Simulation summary

## rhombohedral CaSrNI (11-20) [R-3m, No. 166], 7.7 Å slab
r2SCAN meta-GGA results
surface energy γ: 0.52 J/m²

## NiAs-type SnPt [P6_3/mmc, No. 194], W_Pt, 1 of 16 replaced
DFT-LDA results
remark: doubtful: it includes the strain energy of another functional's geometry
ΔE_sub: 3.25 eV

## SnFe3, (10-10) slab, approx. thickness 9 Å, Ga instead of the outermost Sn
HSE06 hybrid DFT results
net magnetization: 2.10 μB/atom

## ZrTi2V2N5 [I4/mmm], (110) surface, 6.4 Å film
DFT (PBEsol) results
remark: doubtful
spin polarization near the Fermi level: 16.10 %

## monoclinic WO3 [P21/c], In substituting for W (site 2 of 2), 1 in 8
BEEF-vdW results
remark: doubtful: it includes the strain energy of another functional's geometry
ΔE_sub: 8.41 eV

## RhCoZnSn [F-43m], (110) surface, 4.3 Å film
PBEsol+DMFT results
maximum PM-phase persistent d-shell moment: 1.075 μB
max. d-shell μ_inst: 1.597 μB
mass enhancement m*/m: 3.191

## MoSi2-type PdTi2 (101), 8.8 Å slab
AM05 results
average DOS within approximately ±0.2 eV of the Fermi level: 1.121 states/eV per atom

## hexagonal In5PtY3 [P-62m, No. 189]
r2SCAN meta-GGA results
average DOS within approximately ±0.2 eV of the Fermi level: 0.266 states/eV per atom

## trigonal FeRuSrO6 (11-20) [P312, No. 149], 5.0 Å slab
HSE06 hybrid DFT results
net magnetization: 0.44 μB/atom

## orthorhombic BiAu2Sr2 [Cmmm, No. 65]
r2SCAN meta-GGA results
heat of formation: -0.89 eV atom⁻¹

## åkermanite-type CuSr2Si2O7
MACE-MPA-0 (machine-learned potential) results
C44: 30.95 GPa
Poisson's ratio ν_H in the Hill approximation: 0.315
v_L (polycrystal): 5.856 km s⁻¹
shear sound speed (polycrystalline): 3.045 km s⁻¹
elastic-constant Debye temperature T_D: 417.1 K

## orthorhombic Ta3HfSi2 [Fmm2, No. 42]
r2SCAN meta-GGA results
cell parameter a: 5.081 Å
lattice parameter b: 8.900 Å
c-axis lattice parameter: 8.776 Å
mass per unit volume: 13.01 g/cm³
mean nearest-neighbour (NN) spacing: 2.622 Å
average bond length from Si to its 10 closest atoms: 2.640 Å

## monoclinic Co8SiGe3 [Pm, No. 6]
r2SCAN meta-GGA results
remark: doubtful
formation energy referenced to the Pnma phases of Co2Si and Co2Ge: 5.654 meV/atom

## triclinic InCu3Ag [P-1, No. 2]
rev-vdW-DF2 results
average DOS within approximately ±0.4 eV of the Fermi level: 0.303 states/eV per atom

## tetragonal W8Nb [I4/mmm, No. 139]
TPSS results
average DOS within approximately ±0.4 eV of the Fermi level: 0.421 states/eV per atom

## trirutile Ta2ZnO6 (100), 9.5 Å slab
MACE-MPA-0 (machine-learned potential) results
surface energy γ: 0.81 J/m²

## AlCrMnO4 spinel [Imma, No. 74], v_Mn^0, cell size N_atoms = 28
DFT (PBEsol) results
remark: doubtful: the moment doesn't fit the electron count, so bands are partly filled on this k-mesh
total spin moment per cell: 4.351 μB
largest atomic spin magnetic moment: 3.972 μB

## MoPd3 [I4/mmm], (100) surface, 3.8 Å film
vdW-DF3-opt2 results
electron work function: 5.30 eV

## NiCuMg2Ge2, (010) slab, film thickness ca. 12 Å, Miller indices {001} in the underlying tetragonal lattice, Zn substitution at the outermost Mg positions
DFT (PBEsol) results
mean nearest-neighbour (NN) spacing: 2.496 Å
thickness excluding van der Waals radii: 9.436 Å
distance from a substituted site to the nearest host atom in the film: 2.468 Å

## orthorhombic Rh2PtCdO6 [Cmmm, No. 65]
OFR2 results
average DOS within approximately ±0.4 eV of the Fermi level: 0.635 states/eV per atom

## rhombohedral WNb2TaS8 [R3m, No. 160], Se_S (site 5 of 8), 1 of 24 replaced
optB88-vdW results
average DOS within approximately ±0.4 eV of the Fermi level: 0.534 states/eV per atom

## monoclinic Sn2RbKSO2 [C2/m, No. 12]
HSE06 hybrid DFT results
atomic volume: 27.0 Å^3/atom

## monoclinic IrFe2 (110) [C2/m, No. 12], 10.5 Å slab
HSE06 hybrid DFT results
net magnetization: 2.44 μB/atom

## orthorhombic Sc3As2S (010) [Immm, No. 71], 8.0 Å slab
r2SCAN meta-GGA results
surface energy γ: 0.71 J/m²

## monoclinic MoWZrN2 [Cc, No. 9]
DFT (PBEsol) results
average DOS within approximately ±0.4 eV of the Fermi level: 0.452 states/eV per atom

## trigonal Ga2InNi2 (0001) [P-3m1, No. 164], 9.7 Å slab
r2SCAN+rVV10 results
average DOS within approximately ±0.2 eV of the Fermi level: 0.324 states/eV per atom

## rhombohedral Al2Zn3Se6 [R3, No. 146], In_Zn, 8.33% In doping
r2SCAN meta-GGA results
cell parameter a: 6.927 Å
c-axis lattice parameter: 19.46 Å
doped-site bond distance d_avg, averaged over the 4 nearest neighbours: 2.730 Å
ΔV_atom/V_atom: 2.190 %

## MgAg2Cu [I4/mmm], (100) surface, 10.0 Å film
TM results
remark: doubtful: it includes the strain energy of another functional's geometry
surface energy γ: 1.36 J/m²

## Na3MoCl6 [P-31c], neutral Na vacancy (site 1 of 2), 40-atom cell, from the pure elements
HSE06 hybrid DFT results
remark: doubtful: it includes the strain energy of another functional's geometry
formation enthalpy: 3.69 eV

## Ca2GaSi [Amm2], (010) surface, 8.8 Å film
r2SCAN+D4 results
remark: doubtful: it includes the strain energy of another functional's geometry
surface energy γ: 1.05 J/m²

## monoclinic Sn8Si7C [Cm, No. 8], In_Sn (site 2 of 8), 1 of 24 replaced
DFT (PBEsol) results
cell parameter a: 7.182 Å
lattice parameter b: 4.148 Å
c-axis lattice parameter: 27.49 Å
doped-site bond distance d_avg, averaged over the 4 nearest neighbours: 2.556 Å
ΔV_atom/V_atom: -0.124 %

## trigonal BiIn3Au3Sb2 [P3m1, No. 156]
r2SCAN meta-GGA results
remark: doubtful
average DOS within approximately ±0.2 eV of the Fermi level: 0.385 states/eV per atom